| formula | space group | method | remark | formation enthalpy [eV per atom] | experimental value |
|---|---|---|---|---|---|
| AlGa₂AsSb₂ | #119 | PET-MAD-S 1.6 (machine-learned potential) | - | 0.07 | - |
| intermetallic RuRhAl₂ | #123 | MACE-MPA-0 (machine-learned potential) | - | -0.93 | - |
| barium strontium tin oxide (Ba₂SrSn₃O₉) | #123 | RPBE | doubtful: it includes the strain energy of another functional's geometry | -1.97 | - |
| intermetallic SrInBi | #194 | PBE | - | -0.47 | - |
| TaTi₄C₂N₃ | #160 | PET-MAD-S 1.6 (machine-learned potential) | - | -1.52 | - |
| titanium dioxide | #154 | r2SCAN | doubtful: it includes the strain energy of another functional's geometry | -3.19 | TiO2 (phase not stated): formation enthalpy = -944 kJ/mol (298 K) |
| intermetallic Mn₂Co₃Pt₃ | #115 | PBE | - | -0.15 | - |
| Ti₂NBr | #187 | PBE | - | -0.83 | - |
| intermetallic NbMnPb | #189 | PBEsol | - | 0.46 | - |
| zinc metastannate | #8 | SevenNet-l3i5 (machine-learned potential) | - | -1.37 | - |
| ordered PdGe₀.₅Si₀.₅ | #8 | PBEsol | doubtful: it includes the strain energy of another functional's geometry | -0.51 | - |
| silver lead tin sulfide (Ag₂PbSnS₄) | #12 | revPBE | doubtful: it includes the strain energy of another functional's geometry | -0.19 | - |